Calculated properties

With r2SCAN meta-GGA, we obtain for amorphous Ti23.7Zr9.7O66.7 (remark: a learned potential made the glass) a static dielectric constant of 27.1.
Calculations on amorphous In24.4Zn8Sn7.6O59.9 with r2SCAN meta-GGA (remark: a learned potential made the glass) yield a static dielectric constant of 15.8.